{"formula": "alpha-aluminum(III) oxide", "case": "chlorine–chlorine defect pair (Cl_O–Cl_O), q = 0", "xc": "DFT-r2SCAN", "remark": "leaves out electrons in basins with no nucleus", "Bader charge of O (one atom 4.1 Å from the defect's centre) [e]": -1.70, "Bader charge of O (one atom 5.0 Å from the defect's centre) [e]": -1.67}
{"formula": "Si0.5Ge0.5(100)-(2×1), with one Cl on each dimer atom", "case": "reaction Cl* + Si2H6 → H* + SiH2(SiH3)Cl, 1.22 nm² cell, gas at 10 Pa", "xc": "transition-state theory on optB88-vdW//r2SCAN+rVV10", "remark": "r2SCAN+rVV10 missed its lab check on sticking probabilities; a lower path may exist; a lower, reacted state exists; one random arrangement of the alloy", "Arrhenius activation energy of the reaction from the adsorbed state (250 °C) [eV]": 1.33, "log10 of the rate constant of the reaction from the adsorbed state in s⁻¹ (250 °C)": -1.7, "log10 of the reverse rate constant in s⁻¹ (250 °C)": 0.2, "log10 of the reaction probability per collision (250 °C)": -14.4}
{"formula": "O vacancy near the interface of an amorphous HfO2 layer on a MoS2 monolayer", "case": "3-coordinate site (bonded to Hf) in a-HfO2, 3.1 Å away from interface 1, electron chemical potential at the single-layer MoS2 VBM, O2 molecules as reservoir", "xc": "HISS", "remark": "one site in one model; not checked against measurements", "formation energy (charge +1) [eV]": 3.26}
{"formula": "free-standing (100) slab of monoclinic (P21/c) Hf0.5Zr0.5O2 with 4 cation layers", "case": "clean surfaces, Hf and Zr occupying alternate lattice planes", "xc": "HSE06 on r2SCAN+rVV10 geometries", "remark": "this method missed its lab check; the k-mesh can miss a band edge", "ionisation energy (from the bulk band edge, mean of both faces) [eV]": 8.58}
{"formula": "gaseous CoH(CO)2", "case": "name: dicarbonylhydridocobalt", "xc": "binary-encounter-Bethe (BEB) theory on Hartree-Fock orbitals with an ωB97M-V threshold", "remark": "not checked against measurements; its ionization threshold is unsure; Hartree-Fock's electronic state may differ from DFT's", "total electron-impact ionization cross section at 10 eV [Å²]": 0.108, "total electron-impact ionization cross section at 12 eV [Å²]": 0.445, "total electron-impact ionization cross section at 15 eV [Å²]": 1.02, "total electron-impact ionization cross section at 20 eV [Å²]": 2.17, "total electron-impact ionization cross section at 30 eV [Å²]": 4.62, "total electron-impact ionization cross section at 50 eV [Å²]": 7.03}
{"formula": "MoOCl2 adsorbate on the Si termination of hexagonal MoSi2(10-11)", "xc": "optB88-vdW//rev-vdW-DF2", "remark": "the same calculation in rev-vdW-DF2 missed its lab check", "adsorption energy (negative if bound) [eV]": -4.33, "formation energy (against Mo(s), HCl(g), H2O(g) and H2(g)) [eV]": -3.56}
{"formula": "the gas-phase reaction AlHMe2 + HF → AlMe2F + H2", "xc": "CCSD(T)//PBE0-D3(BJ)", "reaction enthalpy at 298 K [kJ/mol]": -184.8}
{"formula": "dehydrated amorphous SiO2 surface exposing strained silicon atoms and bearing 1.4 free OH groups per square nanometer", "case": "C atom (in C5H7O2; bonded to 3 H and C; C-C 1.48 Å) of reacted acetylacetone (enol) (split into C5H7O2 (on Si) and H (on O)), surface coverage 0.69 nm⁻²", "xc": "PBEsol ΔSCF on r2SCAN+rVV10 geometries", "remark": "its lab check passed, but had no case like this; one small patch, and a learned potential made the glass; the surface is metastable, as it has a lower form; other products may be lower", "core-level C 1s binding energy (from the vacuum level of the adsorbate-free surface, calibrated to one measured line) [eV]": 291.72}
{"formula": "gaseous AlMe2(GeH3)", "case": "name: (germyl)dimethylaluminium", "xc": "ωB97M-V without VV10//ωB97X-D3(BJ)", "remark": "not checked against measurements", "mean static electronic polarizability [Å³]": 13.6}
{"formula": "polar orthorhombic (Pca21) Hf0.5Zr0.5O2 with Ga on 3.12% of the cation sites and F on 1.56% of the anion sites", "case": "stress-free, one quasi-random Zr16Hf15GaO63F cell, uniform polarization reversal through the tetragonal structure", "xc": "HSE06 on r2SCAN+rVV10 geometries", "theoretical band gap (at the transition state) [eV]": 5.94}
{"formula": "the reaction CH3NC* → CH2NC* + H* on Al/Co-terminated CoAl(110)", "xc": "r2SCAN+rVV10//rev-vdW-DF2", "remark": "not checked against measurements; the slab's lower magnetic state isn't used", "reaction energy (each species adsorbed separately) [eV]": 0.21}
{"formula": "gas-phase dissociative electron attachment e⁻ + AlCl2(OMe) → AlCl2⁻ + OCH3", "xc": "r2SCAN-D4//ωB97X-D3(BJ)", "remark": "not checked against measurements", "thermochemical threshold energy at 0 K [eV]": 2.44}
{"formula": "rutile TiO2 codoped with 4 Ga_Ti and 4 Sb_Ti per 8 f.u.", "case": "most stable configuration found, fully relaxed, P-421m symmetry, ideal rutile axes, a ≤ b", "xc": "PBEsol on r2SCAN+rVV10 geometries", "remark": "not checked against measurements", "mean Born effective charge of Ga along a [e]": 3.27, "mean Born effective charge of Ga along b [e]": 3.27, "mean Born effective charge of Ga along c [e]": 3.86, "mean Born effective charge of Sb along a [e]": 4.89, "mean Born effective charge of Sb along b [e]": 4.89, "mean Born effective charge of Sb along c [e]": 4.87}
{"formula": "Pd8In2Se", "sg": "#123", "case": "crystal structure from r2SCAN", "xc": "HSE06 + Boltzmann transport with a constant relaxation time", "remark": "the same calculation in r2SCAN missed its lab check on Hall coefficients for a constant mean free path", "ordinary weak-field Hall coefficient at 295 K (negative if electron-like) (field along a) [×10⁻¹⁰ m³/C]": 1.37, "ordinary weak-field Hall coefficient at 295 K (negative if electron-like) (field along c) [×10⁻¹⁰ m³/C]": 2.77, "ordinary weak-field Hall coefficient at 295 K (negative if electron-like) (averaged over directions) [×10⁻¹⁰ m³/C]": 1.84}
{"formula": "reaction dmap* → CH3N(CH3)CHCH(CH3)O* + H* on Ni/Si-terminated NiSi(111)", "case": "dmap: 1-dimethylamino-2-propoxide", "xc": "harmonic transition-state theory on r2SCAN+rVV10//rev-vdW-DF2", "remark": "the same calculation in rev-vdW-DF2 missed its lab check on barriers", "log10 of the forward rate constant in s⁻¹ (200 °C)": 0.7, "log10 of the forward rate constant in s⁻¹ (300 °C)": 2.8, "log10 of the forward rate constant in s⁻¹ (400 °C)": 4.3, "log10 of the backward rate constant in s⁻¹ (300 °C, per site at unit coverages)": -1.5}
{"formula": "coincidence interface of Mo(110) with N-terminated TiN(111)", "case": "14:13 supercell match, relative rotation 0.8°, with the strain (0.2% and -2.7%) applied to TiN", "xc": "DFT-r2SCAN", "remark": "an idealized interface", "lowest formation energy of an interfacial Mo vacancy (against bulk Mo) [eV]": 1.33, "lowest formation energy of an interfacial Mo interstitial (against bulk Mo) [eV]": 3.10}
{"formula": "amorphous indium gallium zinc oxide with an atomic ratio of In:Ga:Zn = 3:1:1", "case": "In atom (bonded to 5 O; 3.48 Å from the defect) at an O vacancy (charge +2; the missing O was bonded to 2 In, 1 Ga and 1 Zn; nearest metals Zn at 2.1 Å, In at 2.4 Å, Ga at 2.5 Å, In at 2.7 Å and Zn at 3.3 Å)", "xc": "HSE06 on r2SCAN geometries", "remark": "such values missed their lab check, which had only other elements; a learned potential made the glass; includes a lasting rearrangement of the glass", "quadrupole coupling C_Q of ¹¹⁵In [MHz]": -226}
{"formula": "formation of the CO⁺/Ir(CO)⁻ ion pair in electron collisions with free Ir(CO)2 molecules", "xc": "PBE0-D3(BJ)//ωB97X-D3(BJ)", "remark": "not checked against measurements; includes a large, rough spin-orbit shift", "thermochemical threshold energy at 0 K [eV]": 14.97}
{"formula": "amorphous indium gallium zinc oxide with an atomic ratio of In:Ga:Zn = 5:1:6", "case": "O atom (bonded to 2 In and 1 Zn; 3.16 Å from the defect) at an O vacancy holding one H (charge -1; as H on metal; the missing O was bonded to 1 In, 1 Ga and 2 Zn; nearest metals Zn at 2.0 Å, In at 2.1 Å, Zn at 2.3 Å, Ga at 2.4 Å and Zn at 2.9 Å)", "xc": "DFT-r2SCAN", "remark": "such values missed their lab check; a learned potential made the glass; it may ionize in a larger cell; metals trap two of the electrons, and in HSE06 such forms are almost never as stable as charge +1", "quadrupole coupling C_Q of ¹⁷O [MHz]": 4.08, "field-gradient asymmetry η": 0.31}
{"formula": "t-zirconium(IV) oxide", "case": "scandium at the zirconium position", "xc": "DFT-r2SCAN", "Bader charge of the Sc atom (defect charge +1) [e]": 2.13, "Bader charge of the Sc atom (defect charge -1) [e]": 2.13}
{"formula": "gas-phase dissociative electron attachment e⁻ + SbH2(NHMe) → SbH2⁻ + NHMe", "xc": "r2SCAN-D4//ωB97X-D3(BJ)", "remark": "not checked against measurements", "thermochemical threshold energy at 0 K [eV]": 0.80}
{"formula": "amorphous InGaZnO4 with a low mass density of 4.75 g cm⁻³", "case": "O atom (bonded to 2 In and 1 Ga; 3.03 Å from the defect) at an O vacancy (charge +2; the missing O was bonded to 2 In and 1 Ga; nearest metals In at 1.9 Å, In at 2.5 Å, Ga at 2.7 Å, Ga at 3.4 Å and In at 3.8 Å)", "xc": "DFT-r2SCAN", "remark": "not checked against measurements; a learned potential made the glass; without the cell's charged background, about 0.2 eV higher per unit of positive charge; with the core hole its sign may differ", "initial-state O 1s binding-energy shift (relative to its element's mean in the defect-free film) [eV]": 0.30, "initial-state O 1s binding-energy shift (relative to the same atom without the defect) [eV]": 0.32}
{"formula": "clean Ru(0001)", "case": "tricarbonyl(trimethylenemethane)ruthenium adsorbed on a full inhibitor layer of CF3COOH (bound by CF3COOH → C2O2F3* + ½ H2; 6.3 per nm²), less one molecule per cell,, 1.57 nm² surface unit cell", "xc": "optB88-vdW//r2SCAN+rVV10", "remark": "not checked against measurements", "molecular adsorption energy (negative if bound) [eV]": -0.44}
{"formula": "gas-phase reaction AlCl2(StBu) → AlCl2 + StBu", "xc": "a collision-limit estimate on ωB97M(2)//PBE0-D3(BJ)", "remark": "not checked against measurements", "log10 of an upper bound on the high-pressure rate constant in s⁻¹ (200 °C)": -21.7, "log10 of an upper bound on the high-pressure rate constant in s⁻¹ (300 °C)": -14.5, "log10 of an upper bound on the high-pressure rate constant in s⁻¹ (400 °C)": -9.4}
{"formula": "amorphous oxide of In and Zn in the atomic ratio 2:1", "case": "O atom (bonded to 4 In at 2.12 to 2.27 Å), no defects, quench #2", "xc": "HSE06 on r2SCAN geometries", "remark": "such values missed their lab check; a learned potential made the glass", "quadrupole coupling C_Q of ¹⁷O [MHz]": 1.65}
{"formula": "gaseous RuCp(CO)", "case": "name: carbonyl(cyclopentadienyl)ruthenium", "xc": "ωB97X-D3(BJ)", "Hirshfeld charge on the Ru atom [e]": 0.27, "Hirshfeld charge on the cyclopentadienyl ligand [e]": -0.11, "Hirshfeld charge on the carbonyl ligand [e]": -0.16, "Hirshfeld spin population on the Ru atom": 0.74, "Hirshfeld spin population on the cyclopentadienyl ligand": 0.14, "Hirshfeld spin population on the carbonyl ligand": 0.12}
{"formula": "gaseous HfI3", "xc": "ωB97M-V//ωB97X-D3(BJ)", "ground-state spin multiplicity": 2}
{"formula": "monoclinic HfO2 with a (-113) twin boundary", "xc": "DFT-r2SCAN", "remark": "may depend on the cell's size", "shortest Hf-Hf distance [Å]": 3.24, "shortest Hf-O distance [Å]": 2.00, "shortest O-O distance [Å]": 2.43}
{"formula": "monoclinic (P21/c) ZrO2 with Sr on 3.12% of the cation sites and compensating vacancies on 1.56% of the O sites", "case": "clamped to the polar phase's (001) plane at +2% biaxial strain, in its own lowest orientation, one quasi-random Zr31SrO63 cell", "xc": "r2SCAN+rVV10", "volume per cation site [Å³]": 35.48, "mean in-plane stress (positive if tensile) [GPa]": -0.3}
{"formula": "the gas-phase dissociative electron attachment e⁻ + RuI(CO)3 → Ru(CO)3⁻ + I", "xc": "ωB97M-V//ωB97X-D3(BJ)", "remark": "not checked against measurements; unsure, as CCSD(T) disagrees", "thermochemical threshold energy at 0 K [eV]": 1.00}
{"formula": "gaseous SnFCl2", "case": "name: dichlorofluorotin", "xc": "binary-encounter-Bethe (BEB) theory on Hartree-Fock orbitals with an ωB97M-V threshold", "remark": "not checked against measurements", "total electron-impact ionization cross section at 12 eV [Å²]": 0.162, "total electron-impact ionization cross section at 15 eV [Å²]": 0.974, "total electron-impact ionization cross section at 20 eV [Å²]": 3.30, "total electron-impact ionization cross section at 30 eV [Å²]": 6.60, "total electron-impact ionization cross section at 50 eV [Å²]": 9.33, "total electron-impact ionization cross section at 70 eV [Å²]": 9.93}
{"formula": "one Sb atom on defect-free freestanding single-layer GaSe", "xc": "RPBE on r2SCAN+rVV10 geometries", "remark": "the same calculation in r2SCAN+rVV10 missed its lab check", "binding energy (at its deepest site, against the free atom, positive if bound) [eV]": -0.09, "energy relative to the free atom (at the transition state for passing through) [eV]": 1.10}